Q: What does r2SCAN+rVV10 give for Zr2Te3 (space group P21/m, monoclinic)?
A: The CIELAB lightness L* is 66, the CIELAB red-green coordinate a* is -1, the b* (CIELAB color) is -3 and the C* is 3.

Q: What does DFT (r2SCAN) give for LaMg6In4 (space group P-6m2, hexagonal)?
A: The CIELAB lightness L* is 85, the CIELAB red-green coordinate a* is 0.00, the b* (CIELAB color) is -3 and the C* is 3.

Q: What does DFT (r2SCAN) give for Rh6ZnAl5 (space group Cmmm)?
A: The CIELAB lightness L* is 75, the CIELAB red-green coordinate a* is 1, the b* (CIELAB color) is 0.00 and the C* is 1.

Q: What does DFT (r2SCAN) give for Sc4Pt2Ga5 (space group P2/m, monoclinic)?
A: The CIELAB lightness L* is 79, the CIELAB red-green coordinate a* is 4, the b* (CIELAB color) is 5 and the C* is 6.

Task: estimate the DFT (r2SCAN) result for Sc2MgPd4Sn (space group R-3m).
Answer: CIELAB lightness L* 67, CIELAB red-green coordinate a* 10, b* (CIELAB color) 2 and C* 10

Task: estimate the DFT (r2SCAN) result for TaW2 (space group C2/m).
Answer: CIELAB lightness L* 78, CIELAB red-green coordinate a* 2, b* (CIELAB color) 2 and C* 3

Q: What does DFT (r2SCAN) give for AgPdSe2 (space group R3m, rhombohedral)?
A: The CIELAB lightness L* is 76, the CIELAB red-green coordinate a* is -3, the b* (CIELAB color) is -2 and the C* is 3.

Q: What does DFT (r2SCAN) give for Mg2PdIn5 (space group Cmcm, orthorhombic)?
A: The CIELAB lightness L* is 93, the CIELAB red-green coordinate a* is 0.00, the b* (CIELAB color) is 0.00 and the C* is 0.00.